ωB97M-V/SMD//B3LYP-D4 with 12 explicit outer waters run on aqueous [In(C4H4O6)(OH)(H2O)4], octahedral, singlet, ligand bound by 1 carboxyl O, protonated at alcohol O ×2; ligand, in any protonation state: L-tartrate finished: total IAO charge on the outer water molecules = 0.04 e
DFT (PBEsol) run on Σ99 (771)[1-10] symmetric tilt grain boundary in fcc Cu, pulled along its normal at 0 K with the lateral lattice held, 66-site bicrystal 2.5 Å across at its narrowest with boundaries 12 Å apart, 450 eV cutoff, strain counted from the clean bicrystal's length, tension positive (remark: a lower structure of the boundary exists; not fully relaxed; a rearranged structure's, as it has already given way in part) finished: normal stress at 22.5% strain = 15.1 GPa, normal stress at 24% strain = 15.9 GPa, normal stress at 27% strain = 15.6 GPa, normal stress at 30% strain = 15.4 GPa
HSE06 hybrid DFT run on zinc-blende ZnS, gallium interstitial, in the lowest form on its migration path (remark: a rival form or path lies close; not checked against measurements) finished: lowest diagonal component of the elastic dipole tensor in its principal axes, for charge state +3 and a Fermi level at the valence band edge (positive if it swells the crystal) = 14.0 eV, middle of the three eigenvalues of the elastic dipole P, charge state q = +3, Fermi level pinned at the VBM, P > 0 for expansion = 14.0 eV, largest eigenvalue of the defect force-dipole tensor at charge +3, with the Fermi level at the valence band edge (positive when the defect expands the lattice) = 14.3 eV
HSE06 hybrid DFT run on N vacancy plus F close to the interface between Si3N4 and a polar face of Al0.25Ga0.75N, 1.2 Å into the amorphous Si3N4 from interface 1, the metal face, (0001), of Al0.25Ga0.75N against Si3N4 (remark: one site in one model; this method missed its lab check) finished: (+2/0) charge transition level above the VBM of Al0.25Ga0.75N = 2.48 eV
PBEsol ΔSCF on r²SCAN+rVV10 geometries run on pristine Pd(111), C atom (bonded to H and 2 C, and to Pd of the surface) of intact adsorbed acetylacetone (enol), coverage 0.95 per nm² (remark: its lab check passed, but had no case like this) finished: C 1s binding energy (referenced to the Fermi level, calibrated to one measured line) = 284.22 eV
r²SCAN+rVV10 run on (101) surface of α-cristobalite SiO2 with 4.9 Q³ silanols per nm², reaction O-GeCl3* + NH3 → O-GeCl2(NH2)* + HCl (co-reactant's ligand exchange; following O-H* + GeCl4 → O-GeCl3* + HCl; the grafted Ge is bonded to one O of the surface), 1.63 nm² cell finished: calculated thin-slab band gap including surface states before the reaction = 5.14 eV, calculated thin-slab band gap including surface states at the transition state = 4.19 eV, calculated HOMO–LUMO gap of the thin slab after reaction (including surface states, any gaseous by-product removed) = 5.60 eV
DFT (PBEsol) run on hydroxylated hexagonal La2O3(0001), with 10.0 OH per nm², band of the O-H stretch of weakly hydrogen-bonded OH bonded to three La (the lower in wavenumber of 2 such; one mode per cell) at the reacting site before the step O-H* + O-HfCl3* → (O)2HfCl2* + HCl (earlier: HfCl4 binds at O-H and loses Cl as HCl), 1.2 nm² cell (remark: such values missed their lab check in r2SCAN+rVV10; one of several forms of this termination) finished: harmonic frequency = 3484 cm^-1
PW6B95-D3(BJ)//ωB97X-D3(BJ) run on vapor-phase ligand metathesis of WO2Cl2 with Al(C2H5)3 giving WO2(C2H5)Cl and Al(C2H5)2Cl (remark: not checked against measurements) finished: enthalpy change from reactants to products at 298 K = -66.1 kJ/mol
rev-vdW-DF2 run on β-Si3N4(0001) surface terminated with 6.0 NH2 and 6.0 NH per nm², band of the N-H stretch of hydrogen-bonded NH2 bonded to Hf and Si (one mode per cell) at the reacting site before the step N-H* + N-HfCl3* → (N)2HfCl2* + HCl (earlier: HfCl4 binds at N-H and loses Cl as HCl), 1.5 nm² cell (remark: not checked against measurements) finished: infrared intensity I⊥ (per cell, field perpendicular to the surface plane) = 29 km/mol
harmonic transition-state theory on RPBE//rev-vdW-DF2 run on elementary step PH3* → PH2* + H* on Si-terminated MoSi2(10-11) (hexagonal phase) finished: log10 of the forward rate constant in s⁻¹ at 200 °C = 8.4, log10 of the forward rate constant in s⁻¹ at 300 °C = 9.2, log10 of the forward rate constant in s⁻¹ at 400 °C = 9.7, log10 of the reactive sticking probability at 300 °C = -4.3
HSE06 on r²SCAN+rVV10 geometries run on wurtzite ZnO:Li (4.17% of cation sites) with compensating O vacancies (2.08% of O sites), stress-free, one quasi-random Zn46Li2O47 cell, uniform polarization reversal through the layered hexagonal structure (remark: not checked against measurements) finished: polarisation switching barrier = 111.2 meV per formula unit
r²SCAN+rVV10//rev-vdW-DF2 run on adsorbed CH3NCH2 on Si-terminated Mo5Si3(110) (remark: the same calculation in rev-vdW-DF2 missed its lab check) finished: adsorption energy, with more negative values meaning stronger binding = -2.45 eV, ΔE_form with CH4, NH3 and H2 gases as the energy reference = 1.04 eV
rev-vdW-DF2 run on SiH3Br on the Sc/Si-terminated ScSi(010) surface (c < a < b setting) (remark: some starts fell apart, so it may be short-lived) finished: shortest interfacial Si–Sc bond, adsorbate Si to surface Sc = 2.74 Å, shortest bond between an Si atom of the adsorbate and an Si atom of the surface = 2.88 Å, shortest interfacial H–Sc bond, adsorbate H to surface Sc = 1.99 Å, shortest interfacial Br–Sc bond, adsorbate Br to surface Sc = 2.83 Å, max. Si-H bond length (adsorbate) = 1.74 Å, intra-adsorbate Si–Br bond length = 2.52 Å
ωB97M-V/C-PCM//B3LYP-D4 run on reaction SiF3-OZr(OH)3 + H2O (aqueous Si–O cleavage, Zr silicate cluster model), 3 further explicit waters, in pure water, associative path (remark: this method missed its lab check; in ωB97M-V/SMD it lies below a neighboring minimum, so is no barrier from that side; includes the metal's uptake of water; the metal may hold too few waters; forms with a further bridge, which can be much lower, were left out) finished: G_rel of the 4th TS (H transfer, 25 °C, zero at separated reactants) = -40.8 kJ/mol
PBEsol on r²SCAN geometries run on amorphous Ni50Zr50 with one added Ge atom, relaxed from the largest voids, mean over sites (remark: not checked against measurements; a learned potential made the glass) finished: incorporation energy with respect to bulk Ge = -0.96 eV
HSE06 on r²SCAN geometries run on Ia-3 In2O3 containing 1.9×10²¹ I atoms/cm³ in place of 4.17% of the O atoms, periodic array of neutral dopants, at the undoped r2SCAN lattice, no spin-orbit coupling (remark: this method missed its lab check) finished: calculated bandgap shift of the undoped host with the same number of added electrons and a uniform compensating background = -0.203 eV, blue shift of the absorption edge of the undoped host at the same electron concentration in jellium = 1.597 eV, electron optical effective mass (undoped host, same electron concentration, jellium background) = 0.428 m0, unscreened Drude plasma energy with the dopants replaced by jellium at the same free-electron density = 2.48 eV
RPBE on rescaled r²SCAN geometries run on Pd2Si (space group P-62m, no. 189), Cl at a vacancy trap on the Si sublattice, the lowest of the inequivalent Si sites, Cl next to 9 Pd (remark: not checked against measurements) finished: binding energy of interstitial chlorine to the vacancy excluding ZPE (positive for attraction) = 2.03 eV, energy released when the vacancy captures an interstitial Cl atom (positive if exothermic, with r²SCAN zero-point correction) = 2.03 eV
PBEsol on r²SCAN geometries run on extra La atom in densified amorphous SiO2, charge +1, mean over cells (remark: not checked against measurements; the glass is a bond-switching model) finished: effective migration barrier over 10 Å, measured from the lowest site = 2.79 eV
HSE06 hybrid DFT run on θ-Al2O3, aluminum vacancy paired with a hafnium substitutional on aluminum, charge 0, spin 1, on the Al site with 4 O at a mean 1.77 Å and the Al site with 4 O at a mean 1.77 Å, about Cs symmetry, nucleus: Al with 4 O at 1.75 to 1.79 Å, 3.19 Å from the atom with the most spin, mean of 2 alike (remark: the ground state is unsure) finished: ²⁷Al CQ = 5.55 MHz, EFG asymmetry parameter η = 0.79, spin density integrated over the atom's Voronoi cell = -0.001 electrons, Np↑ − Np↓ in the atom's PAW sphere = -0.001 electrons
PBE0-D3(BJ) on r²SCAN+rVV10 geometries run on amorphous Ga2O3, reaction Ga-O + HF → Ga-F + H-O of one molecule with one Ga-O bond, at one 1.79 Å bond picked for a low transition state, with the attacked Ga bonded to 4 O, and the leaving O to 2 Ga at an angle of 103° to the bond (remark: a learned potential made the glass; the molecule falls apart with next to no barrier; the attacked bond doesn't fully break) finished: calculated Γ–Γ gap of the periodic cell in the product configuration = 4.46 eV
r2SCAN meta-GGA run on diamond (Fd-3m) with Sb on 1.56% of the C sites (2.8×10²¹ cm⁻³), periodic array of neutral dopants, at the undoped r2SCAN lattice, no spin-orbit coupling (remark: not checked against measurements) finished: Fermi level position above the conduction band edge of the undoped host in the rigid-band approximation (RBA) at the same electron count = 0.421 eV, DOS(EF) of the pristine host under equivalent rigid-band electron doping = 1.1e+22 per eV per cm³
harmonic transition-state theory on r²SCAN+rVV10//rev-vdW-DF2 run on Si3H8(ads) → SiH3SiHSiH3(ads) + H(ads) on Si-terminated IrSi(011), axes b < a < c, at an F precoverage of 5.1 nm⁻², 1.57 nm² cell (remark: the same calculation in rev-vdW-DF2 missed its lab check on clean surfaces' barriers; an adsorbed state may be short-lived; it may split as it lands; the saddle is mainly another motion than the bond's breaking) finished: log10 of the forward rate constant in s⁻¹ at 200 °C = 12.2, log10 of the forward rate constant in s⁻¹ at 300 °C = 12.3, log10 of the forward rate constant in s⁻¹ at 400 °C = 12.3
optB86b-vdW run on bilayer of GaSe-type GaInS2 (S-Ga-In-S from the bottom) on GaSe-type GaInS2 (S-In-Ga-S from the bottom) midway between AbbA BaaB and AbbA CbbC stacking, sites lettered from the bottom, anions in capitals (remark: not checked against measurements) finished: energy difference from the AbbA BaaB stacking = 14.68 meV per unit cell, spacing of the atomic planes bounding the van der Waals gap = 3.182 Å
r²SCAN on r²SCAN+rVV10 geometries run on 2×1-reconstructed Si(100) slab with both atoms of every dimer singly H-terminated, adsorbed atomic H, coverage 0.85 per nm² (remark: a bond of the surface opens) finished: E_vac(with adsorbate) − E_vac(without adsorbate) = 0.00 eV
PBE0-D3(BJ)//ωB97X-D3(BJ) run on the gas-phase ligand exchange HfI4 + SiCl4 → HfClI3 + SiCl3I (remark: not checked against measurements) finished: 298 K activation enthalpy for the singlet channel measured from the separated-reactant asymptote = 92.0 kJ/mol
r²SCAN with HSE06 band edges run on YAl3N4 (space group Cm, no. 8), lead substitutional on aluminum, an ordered alloy, on the 2a site with 4 N neighbours at a mean 1.96 Å (remark: a charge may not be stable; this method missed its lab check on levels) finished: E_ZPL (hole capture, initial charge 0) = 1.96 eV, dFC (hole capture, initial charge state 0) = 0.77 eV, mean phonon energy ħω for hole capture at q = 0 = 51 meV, HR factor S, lower limit (h⁺ capture, charge state 0) = 15.1, classical energy barrier for hole capture by multiphonon emission at charge 0 = 0.47 eV, emission FWHM at room temperature for hole capture in charge state 0 = 0.53 eV
HSE06 hybrid DFT run on wurtzite ZnO (space group P63mc), Al on Zn's site next to Cu on Zn's site, in its lowest form at each charge (remark: not checked against measurements) finished: relaxation volume at charge +1, Fermi level at the top of the valence band = -2.5 Å3, ΔV_rel (q = +1, EF = EC) = 0.1 Å3, change in formation energy per unit tensile biaxial strain in the (001) plane for charge state +1 with the Fermi level at the valence band maximum = -6 meV/%, dE_f/dε for uniaxial stress ∥ [100] (ε > 0 in tension, q = +1, EF = E_VBM, min. over orientations) = -17 meV/%, max. dE_f/dε over orientations (uniaxial stress ∥ [100], tensile ε > 0, q = +1, EF = E_VBM) = 6 meV/%
TASK run on In vacancy in the interface region of HfO2 on In-terminated InAs(001), 1.0 Å into the InAs from interface 2, the lower cation-terminated (001) face of InAs against HfO2, at a site bonded to 2 As + 2 O (remark: one site in one model; a metastable level in HSE06; includes a wider rearrangement of the stack; the same calculation in HSE06 missed its lab check) finished: (-2/-3) charge transition level above the VBM of InAs = 0.55 eV
RPBE//rev-vdW-DF2 run on MoO2(acac)2 adsorbed on Mo(110) precovered with 14.3 Zn per nm², 1.75 nm² cell, acac: acetylacetonate (remark: the same calculation in rev-vdW-DF2 missed its lab check on clean surfaces) finished: adsorption energy, with more negative values meaning stronger binding = 0.16 eV
harmonic transition-state theory on optB88-vdW//rev-vdW-DF2 run on Pt(CH3)2(CO)* fragmentation step giving Pt(CH3)2* + CO* on an Pt(111) slab (remark: the same calculation in rev-vdW-DF2 missed its lab check on barriers) finished: log10 of the forward rate constant in s⁻¹ at 200 °C = 10.1, log10 of the forward rate constant in s⁻¹ at 300 °C = 10.5, log10 of the forward rate constant in s⁻¹ at 400 °C = 10.9, log10 of the reverse rate constant in s⁻¹ at 300 °C, per site at unit coverages = 7.9
ωB97X-D3(BJ) run on the gas-phase oxidative addition Ru(tmm)(CO)2 + SiHCl3 → RuH(SiCl3)(tmm)(CO)2, tmm: trimethylenemethane (remark: a species has a lower, rearranged form; the bond is only partly broken in the product) finished: change in entropy from reactants to products at 298 K and 1 bar = -181.8 J/(mol K), ΣZPE(products) − ΣZPE(reactants) = 5.0 kJ/mol
r2SCAN meta-GGA run on amorphous oxide of In and Ga in the atomic ratio 2:1, Ga atom (bonded to 6 O at 1.90 to 2.03 Å), defect-free, quenched sample 3 (remark: such values missed their lab check; a learned potential made the glass) finished: gallium-71 quadrupolar coupling C_Q = -10.5 MHz, EFG asymmetry parameter η = 0.50